Simulation summary

Ni3GeSe4 (I-42m), neutral Se-on-Ge antisite, 32-atom cell by PBEsol -> DOS near EF (about ±0.4 eV) 0.735 states/eV per atom
ScRhCoIn (F-43m), (110) facet, 6.6 Å thick film by PBEsol -> E_vac − EF 4.2 eV
La2Cu2O5 (Pbam), Au atom occupying a Cu lattice site, site fraction 1/8 by PBEsol -> DOS near EF (about ±0.4 eV) 0.243 states/eV per atom
Sn2Ge3C (P3m1), (11-20) facet, 5.9 Å thick film by r2SCAN -> E_vac − EF 4.6 eV
Y3Co2Zn (P4/mmm) by r2SCAN -> DOS near EF (about ±0.2 eV) 0.591 states/eV per atom, spin polarization near the Fermi level 7.45 %, highest spin magnetic moment among all atomic sites 1.308 μ_B
ScHfPt4In2 (P-6m2), Ti substituting for Hf, 1 in 4 by PBEsol -> DOS near EF (about ±0.4 eV) 0.530 states/eV per atom
WMoS4 (Cm), P atom occupying a S lattice site (site 1 of 4), site fraction 1/24 by r2SCAN+D3(BJ) -> a-axis lattice constant 12.29 Å, unit-cell parameter b 3.182 Å, lattice parameter c 5.510 Å, average distance from the dopant site to its 3 nearest neighbors 2.424 Å, change in average atomic volume -0.917 %
Pt4LiCu11 (Amm2), short dopant–dopant distance by PBEsol -> DOS near EF (about ±0.4 eV) 0.454 states/eV per atom, pair binding energy (negative = bound) 0.054 eV
cubic ZrV2O7 (Pa-3), As atom occupying an O lattice site (next to 1 V), site fraction 1/28 by PBEsol -> calculated E_LUMO − E_HOMO 0.673 eV
AlSb (P42/mnm), (100) facet, 18.7 Å thick film by HISS+SOC -> IP 5.6 eV [experimental value: AlSb (phase not stated): ionisation energy 5.22 eV (photothreshold)]
Sc5ZrP6 (C2/m), (010) surface, 5.6 Å film by r2SCAN+SOC -> DOS near EF (about ±0.2 eV) 0.460 states/eV per atom
Rb2AgBr3 (Pnma), Pt atom occupying an Ag lattice site, site fraction 1/8 by RS-DDH (remark: doubtful) -> calculated largest gap near EF 3.715 eV
Mo4S7Te (Cm) by LDA -> calculated largest gap near EF 0.605 eV, calculated E_LUMO − E_HOMO 0.605 eV
NbMo2Se6 (Cm) by vdW-DF2 (remark: doubtful: it includes the strain energy of another functional's geometry) -> ΔEf -0.5 eV atom⁻¹
Ti3MnRh2 (P4/mmm), Zr atom occupying a Ti lattice site (14-fold site), site fraction 1/12 by MS-PBEl -> DOS near EF (about ±0.4 eV) 0.702 states/eV per atom
IrNiCu2 (P4mm), (110) surface, 5.5 Å film by SevenNet-l3i5 (machine-learned potential) -> surface energy γ 1.9 J/m^2
CrMn5Fe2 (I4/mmm), neutral Cr vacancy, 32-atom cell by r2SCAN+rVV10 (remark: doubtful) -> spin polarization near the Fermi level -35.39 %, total spin moment per cell 79.41 μ_B, highest spin magnetic moment among all atomic sites 3.625 μ_B
InAl3P2Sb2 (R3m), (11-20) facet, 4.2 Å thick film by PBEsol -> IP 5.4 eV
Tl3BS3 (P21/m), Co atom occupying a B lattice site, site fraction 1/4 by AK13 -> total spin moment per cell 3.999 μ_B, highest spin magnetic moment among all atomic sites 2.480 μ_B
Hf4ZnInN2 (P-6m2), neutral In-on-Zn antisite, 32-site supercell, all Δμ = 0 relative to the elemental phases by r2SCAN -> formation enthalpy -0.3 eV
Ni2Si (Fm-3m), (111) surface, 15.2 Å film by r2SCAN+rVV10 -> E_vac − EF 4.6 eV [experimental value: Ni2Si (Pnma): work function 4.79 eV (polycrystal)]
A15 V3Sn (Pm-3n), Ir atom occupying a vanadium lattice site, site fraction 1/24 by r2SCAN -> substitution energy -1.2 eV
Ti2Co2Cu (P4/mbm), (101) facet, 10.5 Å thick film by vdW-DF-cx -> E_vac − EF 3.3 eV
V8Rh (I4/mmm), neutral Rh-on-vanadium antisite (next to 8 V), 27-atom cell, Rh-rich growth conditions by rev-vdW-DF2 (remark: doubtful: it includes the strain energy of another functional's geometry) -> formation enthalpy -1.5 eV